- tetragonal MgSe2Zn in P-4m2, no. 115, C_Zn center, atomically ordered alloy: DD-RSH-CAM (+2/+1) level relative to the valence band maximum 1.51 eV, (+2/+1) level's depth below the conduction band minimum 2.24 eV, (+1/0) level relative to the valence band maximum 2.22 eV, (+1/0) level's depth below the conduction band minimum 1.53 eV, (0/-1) level relative to the valence band maximum 2.56 eV, (0/-1) level's depth below the conduction band minimum 1.19 eV